First-principles data

BiAsSeTe2 [R3m], sheet, 1 layer by r²SCAN (remark: doubtful) → electron affinity (EA) 4.3 eV
TiWO5 [No. 31], (100) surface, film thickness 7.6 Å by WC → electron affinity (EA) 5.0 eV